| crystal | case | theory | remark | result |
|---|---|---|---|---|
| C vacancy near the interface of SiO2 on 4H-SiC(11-20) | 3.8 Å into the 4H-SiC from interface 2, at a site bonded to 4 Si, Fermi level at the VBM of 4H-SiC, against graphite | HISS | one site in one model; the carrier is trapped on other atoms nearby; not checked against measurements | defect formation energy E_f for q = -2 10.88 eV |
| CH3C(O)2CHC(CH2)O adsorbed on the Mo(110) surface | - | RPBE//rev-vdW-DF2 | the same calculation in rev-vdW-DF2 missed its lab check | formation energy taking CH4(g), H2O(g) and H2(g) as reference states 4.98 eV |
| surface-bound SiCl2OH on (10-11)-oriented hexagonal MoSi2 with silicon termination | - | r2SCAN+rVV10//rev-vdW-DF2 | the same calculation in rev-vdW-DF2 missed its lab check | formation energy relative to H2O(g), SiH4(g), HCl(g) and H2(g) -3.83 eV |
| MeCp adsorbed on Ir(211) | - | rev-vdW-DF2 | this method missed its lab check | E_form using CH4 gas and H2 gas as references 3.53 eV |
| Ta(N(CH3)2)5(NH) adsorbed on N-terminated ε-TaN(10-11) | - | rev-vdW-DF2 | this method missed its lab check | E_f (vs. Ta(s), CH4(g), NH3(g), H2(g)) 4.89 eV |
| Ni(CH3C(O)CHC(CH2)O)(acac) adsorbed on Ni(111) | acac: acetylacetonate | r2SCAN+rVV10//rev-vdW-DF2 | the same calculation in rev-vdW-DF2 missed its lab check; its magnetic state may differ from rev-vdW-DF2's | E_f (vs. Ni(s), CH4(g), H2O(g), H2(g)) 9.46 eV |
| SiH3SiH2 on Co/Si-terminated CoSi2(110) | - | rev-vdW-DF2 | this method missed its lab check; a bond is so stretched that an adsorbate may be little more than its pieces | E_form using SiH4 gas and H2 gas as references -1.71 eV |
| SiCl2F(ads) on Si-terminated WSi2(112), tetragonal phase | - | r2SCAN+rVV10//rev-vdW-DF2 | the same calculation in rev-vdW-DF2 missed its lab check; some starts fell apart, so it may be short-lived | formation energy relative to HF(g), SiH4(g), HCl(g) and H2(g) -4.13 eV |